Simulation summary

r²SCAN+U predicts that NiSi(BO3)2 (space group #148) has an rms atomic displacement of nickel per Cartesian direction at 0 K of 0.038 angstrom, an rms atomic displacement of silicon per Cartesian direction at 0 K of 0.038 angstrom, an rms atomic displacement of boron per Cartesian direction at 0 K of 0.048 angstrom and an rms atomic displacement of oxygen per Cartesian direction at 0 K of 0.048 angstrom. r²SCAN gives beta-BeO a clamped-ion dielectric permittivity ε(∞) of 2.88, an ε_ion of 3.90, an index of refraction of 1.70, a birefringence Δn of 0.014, a below-gap reflectance of 0.067 and an electronic polarizability αe of 1.31 Å³ per formula unit. As measured, BeO (P63mc) has a size of the birefringence of 0.014 (single crystal). As measured, BeO (hexagonal, P63mc) has a refractive index of 1.719 (293 K). As measured, BeO (wurtzite, P63mc) has an electronic permittivity of 2.95.